DFT results

Crystal  System  Theory  Remark  Result
amorphous HfO2 with 6.7 F per nm²  C atom (bonded to 3 H and C; one of 2 alike) of intact adsorbed ZnEt2, coverage 0.84 per nm²  r2SCAN ΔSCF on r2SCAN+rVV10 geometries  not checked against measurements; one small patch, and a learned potential made the glass; the surface is metastable, as it has a lower form; a bond of the surface opens  core-level C 1s binding-energy shift (relative to C bonded to 3 H and C in gaseous ZnEt2) -0.42 eV; initial-state part of the C 1s shift (relative to C bonded to 3 H and C in gaseous ZnEt2) 0.62 eV; final-state (screening) part of the C 1s shift (relative to C bonded to 3 H and C in gaseous ZnEt2) -1.04 eV
Q³ α-cristobalite SiO2(101) surface (4.9 SiOH nm⁻²)  band of the bend of CH bonded to two C and Zr (the 6th highest in wavenumber of 6 such; 3 modes per cell) at the reacting site after the step O-SiMe3* + ZrCp(NMe2)3 → O-Zr(C5H5)(NMe2)2* + SiMe3(NMe2) (earlier: SiMe3(NMe2) binds at O-H and loses NMe2 as HNMe2), 1.6 nm² per periodic cell  r2SCAN+rVV10  such values missed their lab check in r2SCAN+rVV10; the product may have lower forms  harmonic wavenumber of the band's lowest mode 804 cm-1; harmonic wavenumber of the band's highest mode 825 cm-1